DFT results

Calculations on Al5Sb3Se3 (Pmm2) (+2.4% uniaxial strain along [010]) with DFT-r2SCAN yield a mean electron mass of 0.24 m_e.
Calculations on In₂Al₅As₄P₃ (R3m, no. 160) (at 2 GPa) with DFT-PBEsol yield a mean electron mass of 0.34 m_e.